| Formula | Case | Functional | Remark | Result |
|---|---|---|---|---|
| clean Co(0001) | Cl atom (bonded to 3 Co of the surface) of reacted SiHCl3 (split into Cl2Si (on Co), H (on Co) and Cl (on Co)), adsorption density 1.19 nm⁻² | r2SCAN ΔSCF on r2SCAN+rVV10 geometries | not checked against measurements; other products may be lower | core-level Cl 2p3/2 binding-energy shift (relative to Cl bonded to Si in gaseous SiHCl3, after adding the adsorbate-free surface's work function) -2.97 eV; initial-state part of the Cl 2p3/2 shift (relative to Cl bonded to Si in gaseous SiHCl3, after adding the adsorbate-free surface's work function) 0.37 eV; final-state (screening) part of the Cl 2p3/2 shift (relative to Cl bonded to Si in gaseous SiHCl3, after adding the adsorbate-free surface's work function) -3.34 eV |
| Ir(111), with a quarter layer of O in fcc hollows (2×2) | Cl atom (bonded to Si, and to Ir of the surface; one of 2 alike) of intact adsorbed SiHCl3, coverage 0.98 per nm² | RPBE ΔSCF on r2SCAN+rVV10 geometries | not checked against measurements; partly dissociated, with a bond stretched by over 18%; at best metastable, as a reacted form is lower | core-level Cl 2p3/2 binding-energy shift (relative to Cl bonded to Si in gaseous SiHCl3, after adding the adsorbate-free surface's work function) -2.91 eV |
| bare (010) surface of NiSi (space group Pnma, b < a and b < c) | Cl atom (in Cl2HSi; bonded to Si, and to Ni of the surface) of reacted SiHCl3 (split into Cl2HSi (on Ni and Si) and Cl (on Si)), adsorption density 0.89 nm⁻² | PBEsol ΔSCF on r2SCAN+rVV10 geometries | not checked against measurements; the thin slab distorts; the surface is metastable, as it has a lower form; other products may be lower | core-level Cl 2p3/2 binding-energy shift (relative to Cl bonded to Si in gaseous SiHCl3, after adding the adsorbate-free surface's work function) -2.30 eV |
| clean Si-Co-Si trilayer-terminated CoSi2(111) | Cl atom (bonded to Si and Co of the surface; one of 2 alike) of reacted SOCl2 (split into OS (on Co and Si) and 2 × Cl (on Co and Si)), adsorption density 0.91 nm⁻² | RPBE ΔSCF on r2SCAN+rVV10 geometries | not checked against measurements; other products may be lower | core-level Cl 2p3/2 binding-energy shift (relative to Cl bonded to S in gaseous SOCl2, after adding the adsorbate-free surface's work function) -2.50 eV |
| bare Ru(0001) | Cl atom (bonded to Si, and to Ru of the surface; one of 3 alike) of intact adsorbed SiHCl3, coverage 0.99 per nm² | r2SCAN ΔSCF on r2SCAN+rVV10 geometries | not checked against measurements; at best metastable, as a reacted form is lower | core-level Cl 2p3/2 binding-energy shift (relative to Cl bonded to Si in gaseous SiHCl3, after adding the adsorbate-free surface's work function) -0.77 eV; initial-state part of the Cl 2p3/2 shift (relative to Cl bonded to Si in gaseous SiHCl3, after adding the adsorbate-free surface's work function) 1.92 eV; final-state (screening) part of the Cl 2p3/2 shift (relative to Cl bonded to Si in gaseous SiHCl3, after adding the adsorbate-free surface's work function) -2.69 eV |
| TiSi2(001) (Strukturbericht C54, clean surface) | Cl atom (bonded to Si, and to Ti of the surface; Cl-Si 2.45 Å, Cl-surface Ti 2.42 Å; one of 2 alike) of intact adsorbed Si2Cl6, adsorption density 0.64 nm⁻² | r2SCAN ΔSCF on r2SCAN+rVV10 geometries | not checked against measurements; the thin slab distorts; the surface is metastable, as it has a lower form; partly dissociated, with a bond stretched by over 18%; at best metastable, as a reacted form is lower; a bond of the surface opens | core-level Cl 2p3/2 binding-energy shift (relative to Cl bonded to Si in gaseous Si2Cl6, after adding the adsorbate-free surface's work function) -3.80 eV; initial-state part of the Cl 2p3/2 shift (relative to Cl bonded to Si in gaseous Si2Cl6, after adding the adsorbate-free surface's work function) -1.07 eV; final-state (screening) part of the Cl 2p3/2 shift (relative to Cl bonded to Si in gaseous Si2Cl6, after adding the adsorbate-free surface's work function) -2.73 eV |
| β-Si3N4(0001) with 6.0 NH2 and 6.0 NH per nm² | Cl atom (bonded to In; one of 3 alike) of intact adsorbed InCl3, coverage 0.67 per nm² | r2SCAN ΔSCF on r2SCAN+rVV10 geometries | not checked against measurements | core-level Cl 2p3/2 binding-energy shift (relative to Cl bonded to In in gaseous InCl3) -3.00 eV; initial-state part of the Cl 2p3/2 shift (relative to Cl bonded to In in gaseous InCl3) -2.09 eV; final-state (screening) part of the Cl 2p3/2 shift (relative to Cl bonded to In in gaseous InCl3) -0.91 eV |
| OH-terminated α-cristobalite SiO2(101) bearing 4.9 single Si–OH groups per square nanometer | Cl atom (in Cl3HTa; bonded to Ta; Cl-Ta 2.35 Å; one of 2 alike) of the adsorbed product of the step O-TaCl4* + SiH4 → O-TaHCl3* + SiH3Cl (earlier: TaCl5 binds at O-H and loses Cl as HCl), adsorption density 0.61 nm⁻² | HSE06 ΔSCF on r2SCAN+rVV10 geometries | not checked against measurements; the product may have lower forms | core-level Cl 2p3/2 binding-energy shift (relative to Cl bonded to Ta in gaseous TaCl5, the mean over its unlike such atoms) -1.07 eV |
| bare Rh(111) | Cl atom (bonded to Ti, and to Rh of the surface; one of 2 alike) of intact adsorbed TiCl4, coverage 1.01 per nm² | RPBE ΔSCF on r2SCAN+rVV10 geometries | not checked against measurements | core-level Cl 2p3/2 binding-energy shift (relative to Cl bonded to Ti in gaseous TiCl4, after adding the adsorbate-free surface's work function) -2.55 eV |
| pristine MgO (100) facet | Cl atom (bonded to Si, and to Mg of the surface; Cl-Si 2.13 Å, Cl-surface Mg 2.74 Å) of intact adsorbed Si2Cl6, adsorption density 0.71 nm⁻² | r2SCAN ΔSCF on r2SCAN+rVV10 geometries | not checked against measurements; a bond of the surface opens | core-level Cl 2p3/2 binding-energy shift (relative to Cl bonded to Si in gaseous Si2Cl6) -2.40 eV; initial-state part of the Cl 2p3/2 shift (relative to Cl bonded to Si in gaseous Si2Cl6) -1.44 eV; final-state (screening) part of the Cl 2p3/2 shift (relative to Cl bonded to Si in gaseous Si2Cl6) -0.96 eV |
| clean W(110) | Cl atom (bonded to 3 W of the surface; one of 3 alike) of reacted Si(nPr)Cl3 (split into C3H7Si (on W) and 3 × Cl (on W)), adsorption density 0.88 nm⁻² | PBEsol ΔSCF on r2SCAN+rVV10 geometries | not checked against measurements; other products may be lower | core-level Cl 2p3/2 binding-energy shift (relative to Cl bonded to Si in gaseous Si(nPr)Cl3, after adding the adsorbate-free surface's work function) -1.51 eV |
| clean Al(111) | Cl atom (bonded to Al of the surface) of reacted SiCl4 (split into Cl3Si (on Al) and Cl (on Al)), adsorption density 0.91 nm⁻² | r2SCAN ΔSCF on r2SCAN+rVV10 geometries | not checked against measurements; other products may be lower | core-level Cl 2p3/2 binding-energy shift (relative to Cl bonded to Si in gaseous SiCl4, after adding the adsorbate-free surface's work function) -4.59 eV; initial-state part of the Cl 2p3/2 shift (relative to Cl bonded to Si in gaseous SiCl4, after adding the adsorbate-free surface's work function) -1.91 eV; final-state (screening) part of the Cl 2p3/2 shift (relative to Cl bonded to Si in gaseous SiCl4, after adding the adsorbate-free surface's work function) -2.68 eV |
| pristine RuAl (110) facet | Cl atom (bonded to Zr, and to Ru of the surface; one of 4 alike) of intact adsorbed ZrCl4, adsorption density 1.00 nm⁻² | r2SCAN ΔSCF on r2SCAN+rVV10 geometries | not checked against measurements | core-level Cl 2p3/2 binding-energy shift (relative to Cl bonded to Zr in gaseous ZrCl4, after adding the adsorbate-free surface's work function) -2.75 eV; initial-state part of the Cl 2p3/2 shift (relative to Cl bonded to Zr in gaseous ZrCl4, after adding the adsorbate-free surface's work function) -0.31 eV; final-state (screening) part of the Cl 2p3/2 shift (relative to Cl bonded to Zr in gaseous ZrCl4, after adding the adsorbate-free surface's work function) -2.44 eV |
| TiN(111), with a full layer of NH in the places of the next N | Cl atom (in Cl3Hf; bonded to Hf; accepting an H bond from N; one of 3 alike) of the adsorbed product of the step N-H* + HfCl4 → N-HfCl3* + HCl, coverage 1.08 per nm² | PBEsol ΔSCF on r2SCAN+rVV10 geometries | not checked against measurements; an idealized termination; the product may have lower forms | core-level Cl 2p3/2 binding-energy shift (relative to Cl bonded to Hf in gaseous HfCl4, after adding the adsorbate-free surface's work function) -5.05 eV |
| clean Mo(110) | Cl atom (bonded to 3 Mo of the surface) of the adsorbed product of the step TaCl5 → TaCl4* + Cl*, adsorption density 0.89 nm⁻² | r2SCAN ΔSCF on r2SCAN+rVV10 geometries | not checked against measurements; the product may have lower forms | core-level Cl 2p3/2 binding-energy shift (relative to Cl bonded to Ta in gaseous TaCl5, the mean over its unlike such atoms, after adding the adsorbate-free surface's work function) -2.03 eV; initial-state part of the Cl 2p3/2 shift (relative to Cl bonded to Ta in gaseous TaCl5, the mean over its unlike such atoms, after adding the adsorbate-free surface's work function) 0.52 eV; final-state (screening) part of the Cl 2p3/2 shift (relative to Cl bonded to Ta in gaseous TaCl5, the mean over its unlike such atoms, after adding the adsorbate-free surface's work function) -2.55 eV |
| fluorinated monoclinic HfO2(-111), with 18.3 F per nm² | Cl atom (bonded to Mo; one of 2 alike) of intact adsorbed MoO2Cl2, coverage 0.76 per nm² | PBEsol ΔSCF on r2SCAN+rVV10 geometries | not checked against measurements; the surface is metastable, as it has a lower form; a bond of the surface opens | core-level Cl 2p3/2 binding-energy shift (relative to Cl bonded to Mo in gaseous MoO2Cl2) -0.51 eV |
| bare NiAl(110) | Cl atom (in Cl3Ge; bonded to Ge, and to Al of the surface; one of 2 alike) of reacted GeCl4 (split into Cl3Ge (on Al and Ni) and Cl (on Al and Ni)), coverage 1.08 per nm² | RPBE ΔSCF on r2SCAN+rVV10 geometries | not checked against measurements; other products may be lower | core-level Cl 2p3/2 binding-energy shift (relative to Cl bonded to Ge in gaseous GeCl4, after adding the adsorbate-free surface's work function) -3.09 eV |
| clean Cu(111) | Cl atom (bonded to 3 Cu of the surface) of reacted MoOCl4 (split into Cl3MoO (on Cu) and Cl (on Cu)), adsorption density 1.14 nm⁻² | r2SCAN ΔSCF on r2SCAN+rVV10 geometries | not checked against measurements; other products may be lower | core-level Cl 2p3/2 binding-energy shift (relative to Cl bonded to Mo in gaseous MoOCl4, after adding the adsorbate-free surface's work function) -2.73 eV; initial-state part of the Cl 2p3/2 shift (relative to Cl bonded to Mo in gaseous MoOCl4, after adding the adsorbate-free surface's work function) -0.30 eV; final-state (screening) part of the Cl 2p3/2 shift (relative to Cl bonded to Mo in gaseous MoOCl4, after adding the adsorbate-free surface's work function) -2.43 eV |
| bare amorphous InGaZnO4 | Cl atom (bonded to Al) of intact adsorbed AlCl3, coverage 0.86 per nm² | HSE06 ΔSCF on r2SCAN+rVV10 geometries | not checked against measurements; one small patch, and a learned potential made the glass | core-level Cl 2p3/2 binding-energy shift (relative to Cl bonded to Al in gaseous AlCl3) -2.12 eV |
| Si(100)-(2×1), with one F on each dimer atom | Cl atom (bonded to Si of the surface) of reacted HfCl4 (split into Cl3FHf (with F from the slab, on F) and Cl (on Si)), coverage 0.85 per nm² | r2SCAN ΔSCF on r2SCAN+rVV10 geometries | not checked against measurements; other products may be lower | core-level Cl 2p3/2 binding-energy shift (relative to Cl bonded to Hf in gaseous HfCl4) -1.08 eV; initial-state part of the Cl 2p3/2 shift (relative to Cl bonded to Hf in gaseous HfCl4) 0.69 eV; final-state (screening) part of the Cl 2p3/2 shift (relative to Cl bonded to Hf in gaseous HfCl4) -1.77 eV |
| bare α-Al2O3(0001) | Cl atom (bonded to Al, and to Al of the surface; one of 3 alike) of intact adsorbed AlCl3, coverage 0.73 per nm² | PBEsol ΔSCF on r2SCAN+rVV10 geometries | not checked against measurements | core-level Cl 2p3/2 binding-energy shift (relative to Cl bonded to Al in gaseous AlCl3) -1.45 eV |
| clean Pd(111) | Cl atom (bonded to 3 Pd of the surface) of the adsorbed product of the step MoO2Cl2 → MoO2Cl* + Cl*, adsorption density 0.95 nm⁻² | RPBE ΔSCF on r2SCAN+rVV10 geometries | not checked against measurements; the product may have lower forms | core-level Cl 2p3/2 binding-energy shift (relative to Cl bonded to Mo in gaseous MoO2Cl2, after adding the adsorbate-free surface's work function) -3.29 eV |
| hydroxyl-covered monoclinic ZrO2(-111) with a bridging OH density of 4.5 × 10¹⁴ cm⁻² | Cl atom (bonded to O and Zr of the surface; accepting an H bond from O) of reacted Cl2 (split into Cl (on Zr) and ClHO (with OH from the slab, on Zr)), adsorption density 0.75 nm⁻² | HSE06 ΔSCF on r2SCAN+rVV10 geometries | not checked against measurements; other products may be lower; less sure, as electrons probably drifted into a level that the hole pulls down | core-level Cl 2p3/2 binding-energy shift (relative to Cl bonded to Cl in gaseous Cl2) -2.00 eV |
| AlN(0001) with 0.75 F per top-layer Al atom | Cl atom (in Cl3Si; bonded to Si; Cl-Si 1.98 Å; one of 2 alike) of reacted SiCl4 (split into Cl3Si (on F) and Cl (on Al)), adsorption density 1.00 nm⁻² | HSE06 ΔSCF on r2SCAN+rVV10 geometries | not checked against measurements; the slab has an unscreened polarization field; other products may be lower | core-level Cl 2p3/2 binding-energy shift (relative to Cl bonded to Si in gaseous SiCl4) 0.13 eV |